First-principles data

Formula; Symmetry; Case; Theory; Remark; Result
CaPt2GaSi; P4/nmm; (100) surface, 8.3 Å film; TM; -; electronic density of states near the Fermi level (within about 0.2 eV) 0.511 states/eV per atom
ZrTi2VN4; R-3m; (11-20) surface, 4.5 Å film; DFT-r2SCAN; -; electronic density of states near the Fermi level (within about 0.2 eV) 0.492 states/eV per atom
PdAuCuSn2 (11-20) surface; P3m1, no. 156; 6.6 Å film; N12; doubtful; electronic density of states near the Fermi level (within about 0.2 eV) 0.494 states/eV per atom
SrCaAg (110) surface; C2/m, no. 12; 4.0 Å film; HISS; -; electronic density of states near the Fermi level (within about 0.2 eV) 0.769 states/eV per atom
Au2In6Sn (10-10) surface; P-3m1, no. 164; 12.1 Å film; DFT-r2SCAN; doubtful; electronic density of states near the Fermi level (within about 0.2 eV) 0.350 states/eV per atom
Co2Ni7; -; (11-20) slab, about 8 Å thick ({211} on the underlying cubic axes), with Cu for the outermost Ni; DFT-r2SCAN; -; "electronic density of states near the Fermi level (within about 0.2 eV) 0.914 states/eV per atom; electron spin polarization in an energy window around E_F -72.72 %; highest spin magnetic moment among all atomic sites 2.030 μB"
Rh2Al3 (0001) surface; P-3m1, no. 164; 10.2 Å film; DFT-r2SCAN; -; electronic density of states near the Fermi level (within about 0.2 eV) 0.502 states/eV per atom
HfRhPdSn (110) surface; F-43m, no. 216; 9.2 Å film; DFT-r2SCAN; -; electronic density of states near the Fermi level (within about 0.2 eV) 0.616 states/eV per atom
SrCa2MgAu4; R-3m; (10-10) surface, 4.3 Å film; DFT-r2SCAN; -; electronic density of states near the Fermi level (within about 0.2 eV) 0.514 states/eV per atom
RhPdZnAl (110) surface; P4mm, no. 99; 8.5 Å film; BEEF-vdW; -; electronic density of states near the Fermi level (within about 0.2 eV) 0.351 states/eV per atom
Pd5Au4Bi; P4/mmm, no. 123; -; HISS; -; electronic density of states near the Fermi level (within about 0.2 eV) 0.234 states/eV per atom
MnFe3CoNi (110) surface; P4mm, no. 99; 6.9 Å film; DFT-PBEsol; doubtful: the run may have ended in a false, metastable or unconverged electronic or spin state; "electronic density of states near the Fermi level (within about 0.2 eV) 1.389 states/eV per atom; electron spin polarization in an energy window around E_F -33.19 %"
Pt2PdB; Cmcm; (100) surface, 8.4 Å film; TM; -; electronic density of states near the Fermi level (within about 0.2 eV) 0.561 states/eV per atom
BaPb3; R-3m; (0001) surface, 22.9 Å film; DFT-PBEsol; -; electronic density of states near the Fermi level (within about 0.2 eV) 0.516 states/eV per atom
HfAgGe2 (101) surface; P4/nmm, no. 129; 7.1 Å film; v2-sregTM; -; electronic density of states near the Fermi level (within about 0.2 eV) 0.418 states/eV per atom
Y8RuCu2; C2/m; (100) surface, 8.1 Å film; DFT-HSE06; -; electronic density of states near the Fermi level (within about 0.2 eV) 0.715 states/eV per atom
Ru4Co; -; (0001) film, about 11 Å thick ({111} on the underlying cubic axes), with Cu for the outermost Ru; HISS; -; "electronic density of states near the Fermi level (within about 0.2 eV) 0.345 states/eV per atom; electron spin polarization in an energy window around E_F -12.84 %; highest spin magnetic moment among all atomic sites 2.159 μB"
La4PdAg3 (110) surface; P4/mmm, no. 123; 5.3 Å film; DFT-HSE06; -; electronic density of states near the Fermi level (within about 0.2 eV) 1.041 states/eV per atom
Co4Pt; I4/m; (110) surface, 4.0 Å film; PBEsol+SOC; -; "electronic density of states near the Fermi level (within about 0.2 eV) 1.420 states/eV per atom; highest spin magnetic moment among all atomic sites 1.960 μB; magnitude of the largest atomic orbital magnetic moment 0.099 μB"
PdAgSn4 (101) surface; P4/mmm, no. 123; 3.8 Å film; r2SCAN+SOC; doubtful; electronic density of states near the Fermi level (within about 0.2 eV) 0.506 states/eV per atom
Ag2Cu5; I4/mmm, no. 139; -; BLYP; -; electronic density of states near the Fermi level (within about 0.2 eV) 0.280 states/eV per atom
ZrGe (010) surface; Cmcm, no. 63; 10.1 Å film; GAM; -; electronic density of states near the Fermi level (within about 0.2 eV) 0.670 states/eV per atom
Hf2Ni4ZnIn; -; (10-10) slab, about 7 Å thick, with Pd for the outermost Ni; DFT-PBEsol; -; electronic density of states near the Fermi level (within about 0.2 eV) 0.723 states/eV per atom
Sc4RhCu2Ga (10-10) surface; R-3m, no. 166; 4.0 Å film; BLYP; -; electronic density of states near the Fermi level (within about 0.2 eV) 1.044 states/eV per atom
Hf2Co2Zn; Immm, no. 71; -; DFT (LDA); -; electronic density of states near the Fermi level (within about 0.2 eV) 0.868 states/eV per atom
FePd4; I4/m, no. 87; -; DFT-r2SCAN; -; "electronic density of states near the Fermi level (within about 0.2 eV) 0.848 states/eV per atom; electron spin polarization in an energy window around E_F -72.02 %; highest spin magnetic moment among all atomic sites 3.477 μB"
LaIrAl (10-10) surface; P-62m, no. 189; 18.3 Å film; vdW-DF-C09; -; electronic density of states near the Fermi level (within about 0.2 eV) 0.715 states/eV per atom
Sc2Ir6B (111) surface; Fm-3m, no. 225; 13.8 Å film; DFT-HSE06; -; electronic density of states near the Fermi level (within about 0.2 eV) 0.522 states/eV per atom
Ir5CoAl4; -; (110) slab, about 8 Å thick, with Ni for the outermost Co; DFT-PBEsol; -; "electronic density of states near the Fermi level (within about 0.2 eV) 0.722 states/eV per atom; electron spin polarization in an energy window around E_F -14.83 %; highest spin magnetic moment among all atomic sites 1.940 μB"
TiCrC (11-20) surface; R3m, no. 160; 10.3 Å film; DFT-PBEsol; -; electronic density of states near the Fermi level (within about 0.2 eV) 0.889 states/eV per atom
Cu2AlTeSe2; Cmc21; (100) surface, 5.9 Å film; vdW-DF2; -; electronic density of states near the Fermi level (within about 0.2 eV) 0.850 states/eV per atom
Sc3Pt2 (10-10) surface; P-3m1, no. 164; 3.9 Å film; DFT (LDA); -; electronic density of states near the Fermi level (within about 0.2 eV) 1.271 states/eV per atom